Simulation summary

one added water molecule (whole or as two hydroxyls) in amorphous In-Zn oxide (In:Zn = 1:2) / HSE06 (relaxed in HSE06) (remark: a learned potential made the glass; not checked against measurements, and a related check on crystals missed) / standard deviation over sites beside voids of the energy as two hydroxyls less that as the whole molecule 0.41 eV
single H2O inserted into amorphous In-Ga-Zn oxide (10:1:1 cation ratio) as an intact molecule or an OH pair / HSE06 (relaxed in HSE06) (remark: a learned potential made the glass; not checked against measurements, and a related check on crystals missed) / standard deviation over sites beside voids of the energy as two hydroxyls less that as the whole molecule 0.37 eV
single water molecule incorporated molecularly or as two hydroxyl groups in melt-quenched amorphous InGaZnO4 (3 K/ps) / HISS (remark: a learned potential made the glass; not checked against measurements, and a related check on crystals missed) / standard deviation over sites beside voids of the energy as two hydroxyls less that as the whole molecule 0.48 eV
single H2O inserted into amorphous In-Ga-Zn oxide (4:1:1 cation ratio) as an intact molecule or an OH pair / HSE06 (remark: a learned potential made the glass; not checked against measurements, and a related check on crystals missed) / standard deviation over sites beside voids of the energy as two hydroxyls less that as the whole molecule 0.35 eV